{"formula": "MnK2H6", "sg": "Fm-3m, No. 225", "case": "(110) face, 11.4 Å slab", "xc": "PBEsol", "E_surf [J m⁻²]": 0.20}
{"formula": "VZr2N2", "sg": "C2/m, No. 12", "case": "(110) face, 16.4 Å slab", "xc": "BEEF-vdW", "remark": "doubtful: it includes the strain energy of another functional's geometry", "E_surf [J m⁻²]": 2.60}
{"formula": "PtPd3Ge2", "sg": "C2/c, No. 15", "case": "(001) face, 7.6 Å slab", "xc": "BLYP", "remark": "doubtful: it includes the strain energy of another functional's geometry", "E_surf [J m⁻²]": 0.77}
{"formula": "Pd3Co5", "sg": "R3m, No. 160", "case": "(11-20) face, 3.9 Å slab", "xc": "PBEsol", "E_surf [J m⁻²]": 2.27}
{"formula": "Hg5Mn2", "sg": "P4/mbm, No. 127", "case": "(100) face, 14.6 Å slab", "xc": "HSE06", "remark": "doubtful: it includes the strain energy of another functional's geometry", "E_surf [J m⁻²]": 0.45}
{"formula": "YBa2S3", "sg": "C2/m, No. 12", "case": "(010) face, 18.9 Å slab", "xc": "SG4", "remark": "doubtful: it includes the strain energy of another functional's geometry", "E_surf [J m⁻²]": 0.91}
{"formula": "NiPdSb", "sg": "F-43m, No. 216", "case": "(110) face, 8.3 Å slab", "xc": "PBEsol", "E_surf [J m⁻²]": 1.26}
{"formula": "PdNb2", "sg": "I4/mcm, No. 140", "case": "(100) face, 9.5 Å slab", "xc": "PBEsol", "E_surf [J m⁻²]": 2.14}